First-principles data

thermal ALD of RhSi on Si-terminated MnP-type RhSi(011) (axes b < a < c) from [RhCl(PF3)2]2, then SiHCl3, then H2, doses: 10 Pa for 2 s then 100 Pa for 10 s then 100 Pa for 10 s, with 5 s purges / a mean-field microkinetic model on optB88-vdW//rev-vdW-DF2 (worse than guessing on published processes) (remark: this model missed its lab check; growth from the precursor alone may be false; some by-products' volatility is assumed; saturation is unsure, as dense layers rebuild the surface; self-limited growth, off the film's composition) / net per-cycle Rh growth at 300 °C 3.9 atoms/nm² / net per-cycle Si growth at 300 °C 0.67 atoms/nm² / net per-cycle Rh growth at 400 °C 13 atoms/nm² / net per-cycle Si growth at 400 °C 6.8 atoms/nm²
thermal ALD of Rh on Rh(211) from Rh(C2H4)2Cp, then HCOOH, doses: 10 Pa for 2 s then 100 Pa for 10 s, with 5 s purges / a mean-field microkinetic model on optB88-vdW//rev-vdW-DF2 (worse than guessing on published processes) (remark: this model missed its lab check; every site acts as a step edge in the model; the precursor already loosens a ligand as it lands; the model has no sink for the precursor's carbon, so any that stays limits growth; self-limited growth, with solid C favoured) / net per-cycle Rh growth at 300 °C 0.86 atoms/nm²